Calculated properties

Within HSE06, Ti3Pd2PtIn3 (P-62m) (+3.6% uniaxial strain along [0001]) (remark: doubtful) is found to have a ΔE vs. the undeformed cell of 8.515 meV atom⁻¹ and an axial stress under uniaxial loading (tensile positive) of 4.025 GPa.

Within r2SCAN+D3(BJ), Ga5H9 (I4mm) is found to have a theoretical bandgap energy of 2.74 eV.

Within TASK, AuTlI4 (C2/m) (at 2 GPa) is found to have an absorption edge at α = 10 μm⁻¹ of 1.317 eV, a reflectance at 589 nm of 33.55 %, a 589 nm refractive index of 2.043, an extinction coefficient at 589 nm of 1.743, a 193 nm refractive index of 2.152 and an extinction coefficient at 193 nm of 1.535.

C3H6O (P21/c) was studied in HSE06+D3(BJ) (remark: doubtful: it includes the strain energy of another functional's geometry), where its ΔEf equals -0.31 eV per atom.

Within r2SCAN+rVV10, Fe6InGe (P4/mmm) is found to have an electronic density of states near the Fermi level (within about 0.2 eV) of 0.468 states/eV per atom, a DOS spin polarization near EF of -7.29 % and a maximum site-projected spin moment of 2.754 Bohr magnetons.

Within r2SCAN, Rh2Pt4In7Sn (Pm) is found to have an electronic density of states near the Fermi level (within about 0.4 eV) of 0.465 states/eV per atom.

Within r2SCAN, rock salt zinc monoxide is found to have a me* of 0.22 m_e. Experiment gives ZnO (phase not stated) an electron mass of 0.24 m_e (single crystal, bare mass, magnetic field perpendicular to c, cyclotron resonance).

Within SevenNet-0 (machine-learned potential), BaCuCrF6 (C2) (remark: without LO-TO splitting) is found to have an ω_max(Γ) of 471 1/cm.

Within r2SCAN, LuLi6Se8 (Fm-3m) is found to have a ΔEf of -0.71 eV per atom.

Within PBEsol, USn3 (P4/mmm) is found to have a lattice constant a of 4.559 Å, a lattice parameter c of 4.541 Å, a mass per unit volume of 10.45 g/cm^3, a ⟨dNN⟩ of 3.218 Å, a d_min(Sn–first shell) of 3.218 Å and a longest Sn bond length in the first coordination shell of 3.224 Å. When USn3 (L12, Pm-3m) is measured, the density is 9.95 g/cm³.

Within LMBJ, Cd3ZnS2Te2 (Pm) is found to have a me* of 0.21 m_e.

Fe3Pt2PdNi6 (Pmm2) (at 7.5 GPa) was studied in EAM (force field), where its V/N equals 11.3 A^3/atom.

HfSnPtS6 (P3m1) (on the lattice of HfSnPtSe6) was studied in GW (G₀W₀@r2SCAN), where its theoretical bandgap energy equals 1.58 eV.

Within B1WC, SO2 (sulfurous anhydride) (Aea2) (+2% uniaxial strain along [010], other dimensions held) is found to have a theoretical Eg^dir of 5.007 eV.

Mn5Fe (Cm) (-0.8% biaxial strain in the (100) plane) was studied in r2SCAN, where its longest Mn bond length in the first coordination shell equals 2.477 Å and its relative change in the (100) interplanar spacing equals 0.675 %.

Within MGGAC, CsCaSbCl6 (P312) is found to have a theoretical Eg^dir of 4.187 eV.

NiPtRu6 (P4/nmm) was studied in SevenNet-0 (machine-learned potential) (remark: without LO-TO splitting), where its ω_max(Γ) equals 229 1/cm.

Within PET-OMat-S (machine-learned potential), Ti5Co (P4/mmm) is found to have a lowest zone-center optical phonon frequency (negative if imaginary) of 93.42 1/cm.

Ga2TeSe (P-6m2) (P-6m2 order with 33% unlike pairs) was studied in rev-vdW-DF2, where its V/N equals 27.6 A^3/atom.

Within HSE06, In2B4PSb5 (P3m1) (+1.5% biaxial strain in the (0001) plane, other dimensions held) is found to have a theoretical bandgap energy of 0.00 eV.

CaSnTeO6 (P312) was studied in HSE06+BSE, where its electron–hole binding energy of the lowest direct excitonic state equals 1.046 eV, its lowest bright exciton energy equals 3.904 eV and its n(589 nm) with excitonic effects equals 1.913.

Within HSE06+D3, SnS2 (stannic sulfide) (P21/c) is found to have a me* of 0.35 m_e.

Within r2SCAN+D3(BJ), PdO2F2 (P-1) (+0.8% biaxial strain in the (100) plane) is found to have a V/N of 12.5 A^3/atom.

La2Ni2O7 (Fd-3m) was studied in HSE06, where its VRH Poisson's ratio equals 0.290, its isotropic aggregate VP equals 6.875 km/s, its vt (polycrystal) equals 3.738 km/s and its θD^el equals 543.4 K.